At the r2SCAN on r2SCAN+rVV10 geometries level, an N atom (bonded to 2 C and Si) of intact adsorbed SiH2(NMe2)2 on amorphous HfO2 with 6.7 OH per nm² (coverage 0.84 per nm²) (remark: one small patch, and a learned potential made the glass) shows a Bader charge of N (ground state) of -1.58 e, a Bader charge of N (with the core hole, counting its charge) of -1.33 e and an adsorbate's gain of Bader electrons with the core hole (which overstates the charge transfer) of 0.09.
According to optB88-vdW//rev-vdW-DF2, *MoCl5 → *MoCl4 + *Cl on Mo(321) predosed with silicon to 5.4 atoms nm⁻² (A = 1.11 nm²) (remark: the same calculation in rev-vdW-DF2 missed its lab check on clean surfaces' barriers) has an energy of the transition state relative to the gas-phase reactant of -4.13 eV.
According to r2SCAN+rVV10, the band of the N-C stretch of CH2 bonded to C and N (mixed with the C-C stretch of CH3 bonded to C; the lower in wavenumber of 2 such; one mode per cell) at the reacting site after the step Si-H* + Hf(NEt2)4 → Si-Hf(NEt2)3* + HNEt2 on H-passivated Si(100)-2×1 surface made up of H–Si–Si–H dimers (simulation cell of 1.2 nm²) (remark: the product may have lower forms) has a mean length of the stretching bonds of 1.460 Å, a Cartesian force constant between the bond's two atoms (along the bond) of 17.4 eV/Å² and a share of the named motion in the band of 34 %.
According to DD-r2SCAN + one-dimensional multiphonon theory with HSE06 coupling, an O self-interstitial (O_i) in HZO in Pc, No. 7 (net spin moment: 0 μB for charge 0, 1 μB for charge -1) (remark: a lower electronic state was found; one charge is never the lowest (negative U); from an extrapolated curve; such values missed their lab check badly, and real capture can be far faster) has a direct multiphonon capture cross-section at 300 K (electron capture at charge 0) of 7.2e-17 cm².
At the DFT (r2SCAN) level, a Cd-on-Sn substitution (CdSn) in tetragonal rutile stannic oxide (net spin moment: 2 μB for charge 0, 1 μB for charge -1) (remark: such values missed their lab check) shows a relaxation energy (charge 0, from the geometry of charge -1) of 0.48 eV, a Huang Rhys factor (charge 0, from the geometry of charge -1) of 9.1, an effective phonon energy (charge 0, along the 0/-1 configuration coordinate) of 36 meV, a relaxation energy (charge -1, from the geometry of charge 0) of 0.51 eV, a Huang Rhys factor (charge -1, from the geometry of charge 0) of 9.3 and an effective phonon energy (charge -1, along the 0/-1 configuration coordinate) of 40 meV.
According to DD-PBE0 on HSE06 geometries, Hf on Si's site next to S on O's site in alpha-quartz SiO2 in P3221 (charge -1, spin 1/2, about C1 symmetry, nucleus: S with 1 Si at 2.06 Å and 1 Hf at 2.42 Å, part of the defect, 2.42 Å from the atom with the most spin) (remark: this charge is never the stable one) has a quadrupole coupling eQVzz/h of ³³S of -14.8 MHz and a net spin on the atom (in its Voronoi cell) of 0.115 electrons.
According to LAK on r2SCAN geometries, an O atom (bonded to 3 Ga at 1.84 to 1.89 Å) (the 2nd highest in coupling of 3 such) in amorphous In-Ga oxide (In:Ga = 1:5) (defect-free, quenched sample 6) (remark: such values missed their lab check; a learned potential made the glass) has a quadrupole coupling C_Q of ¹⁷O of 4.93 MHz.
At the DFT (LDA) level, sphalerite-structure AlN:(Ga,La) with 4.17 at.% Ga and 4.17 at.% La relative to all cations (zero stress, one Al44Ga2La2N48 special quasirandom structure (SQS)) (remark: not checked against measurements) shows an energy relative to the wurtzite phase of 41.5 meV per formula unit.
According to r2SCAN with HSE06 band edges, a Pd-on-Al substitution (PdAl) in Al8SbAs7 in F-43m, No. 216 (ordered-alloy host, Wyckoff position 16e, coordinated by 3 As and 1 Sb (mean bond length 2.49 Å), growth limit most favourable to the defect, Δμ(Pd) = -1.31 eV, Δμ(Al) = -0.54 eV vs. the elemental phases) (remark: the defect may not keep this charge in a larger cell; not checked against measurements) has a formation energy with Fermi level at valence band top (charge +2) of 3.09 eV.
At the RPBE//rev-vdW-DF2 level, the reaction N2H4* → 2 NH2* on Ir(211) precovered with 1.6 (MeCp) per nm² (A = 1.82 nm²) (remark: the clean surface's cell may differ in width) shows an energy of the transition state less that on the clean surface, both relative to the gas of 0.47 eV.
According to harmonic transition-state theory on optB88-vdW//rev-vdW-DF2, the reaction of adsorbed SiH4 with adsorbed chlorine to form adsorbed SiH3 and adsorbed HCl on Ni/Si-terminated NiSi(111) carrying 6.9 preadsorbed Cl atoms per nm² (A = 1.16 nm²) (remark: the same calculation in rev-vdW-DF2 missed its lab check on clean surfaces' barriers; the surface itself rearranges; DFT didn't follow the whole path) has a log10 of the backward rate constant in s⁻¹ (300 °C, per site at unit coverages) of 0.0.
According to hybrid DFT (HSE06), O on As's site next to S on As's site in zinc-blende GaAs in F-43m (charge +1, spin 1/2, about Cs symmetry, nucleus: Ga with 4 As at 2.45 Å, 4.08 Å from the atom with the most spin, mean of 2 alike) (remark: this charge is never the stable one) has a net spin on the atom (in its Voronoi cell) of 0.025 electrons, a net s spin on the atom (in its PAW sphere) of 0.005 electrons, a net p spin on the atom (in its PAW sphere) of 0.012 electrons and a net d spin on the atom (in its PAW sphere) of 0.004 electrons.
At the DFT-PBEsol level, Ca in an interstitial position (Ca_i) in theta-aluminium oxide (in the lowest-energy configuration along its migration path) (remark: not checked against measurements) shows a relaxation volume (charge +2, Fermi level at the valence band top) of 17.9 Å³ and a relaxation volume (charge +2, Fermi level at the conduction band bottom) of 32.2 Å³.
According to DFT (r2SCAN), a Li-on-Sr substitution (LiSr) in Aurivillius-phase SBT in Cmc21, No. 36 has a Bader charge of the Li atom (defect charge +1) of 0.93 e and a Bader charge of the Li atom (defect charge -1) of 0.93 e.
At the HSE06 on r2SCAN geometries level, an O atom (bonded to 3 In and 1 Zn; 3.78 Å from the defect) at interstitial H (charge -1; as a hydroxyl; nearest metals In at 2.4 Å, In at 2.7 Å, In at 2.7 Å, In at 3.0 Å and Ga at 3.2 Å) in a-InGaZnO (In:Ga:Zn = 3:1:1) (remark: such values missed their lab check; a learned potential made the glass; the structure isn't a minimum in HSE06; it may ionize in a larger cell; metals trap two of the electrons, and in HSE06 such forms are almost never as stable as charge +1) shows a quadrupole coupling C_Q of ¹⁷O of -2.97 MHz.
At the r2SCAN on r2SCAN+rVV10 geometries level, the reaction Si-H + CH3OH → Si-OCH3 + H2 of one molecule with one Si-H bond in hydrogenated amorphous silicon (a-Si:H) containing 10% hydrogen (H12Si108 supercell) (cleaving one typical 1.5 Å bond, attacked Si center with r_Si–H = 1.50 Å and r_Si–Si = 2.38/2.39/2.41 Å, leaving H coordinated by 1 Si) (remark: not checked against measurements; a learned potential made the glass; some cells of the glass have a lower form) shows an energy of the molecule beside the bond before it reacts (relative to the free gas and the empty glass) of 0.19 eV.
According to PBEsol ΔSCF on r2SCAN+rVV10 geometries, a surface Ti atom (bonded to 5 N, and to Si of the adsorbate; 0.1 Å below the adsorbate-free surface's top heavy atom) beside intact adsorbed SiI4 on clean TiN(100) slab (surface coverage 0.86 nm⁻²) (remark: its lab check passed, but had no case like this; partly dissociated, with a bond stretched by over 18%; its calibration, in a metal, may not carry over; at best metastable, as a reacted form is lower) has a core-level Ti 2p3/2 binding energy (from the Fermi level, calibrated to one measured line) of 454.61 eV.
According to hybrid DFT (HSE06), the O interstitial at SiO2/4H-SiC interfaces on the two polar faces (depth 4.9 Å into 4H-SiC measured from interface 2, the (000-1) C face of 4H-SiC facing SiO2, 1 C and 2 Si bonding partners at charge +2, 3 Si at charge -2) (remark: one site in one model) has a net spin moment (charge state 0) of 0.00 μB, a length of the O atom's shortest bond, to C (charge state 0) of 1.398 Å and an intrinsic atomic orbital (IAO) charge of the O atom (charge state 0) of -0.67 e.
According to DFT-PBEsol, the band of the O-H stretch of OH bonded to Ga and In (mixed with the O-H stretch of OH bonded to two Zn; one mode per cell) at the reacting site after the step O-H* + O-SiH3* → (O)2SiH2* + H2 (earlier: SiH3(NiPr2) binds at O-H and loses NiPr2 as HNiPr2) on a-InGaZnO4 surface at a coverage of 6.9 OH/nm² (simulation cell of 1.2 nm²) (remark: such values missed their lab check in r2SCAN+rVV10; one small patch, and a learned potential made the glass; the product may have lower forms) has a harmonic wavenumber of 3667 cm-1.
At the HSE06 on r2SCAN geometries level, a Zn atom (neighbours O at 1.83, 1.85 and 1.94 Å; nearest metal Zn at 2.86 Å; 2.7 Å from the defect) at an O vacancy (charge +2; the missing O was bonded to 1 Ga and 3 Zn; nearest metals Zn at 2.3 Å, Zn at 2.4 Å, Zn at 2.7 Å, Ga at 3.0 Å and Ga at 3.5 Å) in amorphous oxide of Ga and Zn in the atomic ratio 1:2 (remark: such values missed their lab check; a learned potential made the glass) shows a quadrupole coupling C_Q of ⁶⁷Zn of 58.7 MHz and a field-gradient asymmetry η of 0.41.
According to LAK on r2SCAN geometries, 3C-SiC (F-43m) with Ti on 3.12% of the C sites (1.5×10²¹ cm⁻³) (periodic array of neutral dopants, at the undoped r2SCAN lattice, site symmetry 3m, no spin-orbit coupling) (remark: not checked against measurements) has a calculated mean energy of the second-lowest impurity band in the gap (above the valence band edge) of 2.02 eV, a calculated bottom of the second-lowest impurity band in the gap (above the valence band edge) of 1.64 eV, a calculated top of the second-lowest impurity band in the gap (above the valence band edge) of 2.15 eV, a filling of the second-lowest impurity band in the gap of 100 %, a share on Ti of the second-lowest impurity band in the gap of 43 % and a share on Ti's neighbors of the second-lowest impurity band in the gap of 23 %.
At the HSE06-D3(BJ)//r2SCAN+rVV10 with a ωB97M-V cluster correction level, the etch step (*Si)3CH + NF2(g) → (*Si)3C• + NHF2(g) (NF2• taking H) on (000-1)-oriented 4H-SiC in which every outermost carbon atom carries one hydrogen atom (in-plane cell area of 0.98 nm²) (remark: not checked against measurements; its electronic state is in doubt; on the hexagonally stacked one of this polytype's two terraces) shows an adsorption energy before reaction (negative if bound) of -0.12 eV.
According to r2SCAN+rVV10, (Zn, Ge)-codoped w-AlN with Zn on 16.7% and Ge on 16.7% of cation sites (σ = 0, Al32Zn8Ge8N48 SQS (one configuration), homogeneous P reversal, wurtzite → h-BN-like → inverted wurtzite) has a mean travel of the anions relative to the cations of 1.226 Å and an effective charge of an anion over its travel of -2.97 e.
At the RPBE//rev-vdW-DF2 level, SiH3N(CH3)2 on Si-terminated CoSi2(111) with 5.4 Co atoms per nm² preadsorbed (A = 1.12 nm²) (remark: the same calculation in rev-vdW-DF2 missed its lab check on clean surfaces; an adsorbed state may be short-lived; it may split as it lands) shows an adsorption energy (negative if bound) of -1.69 eV.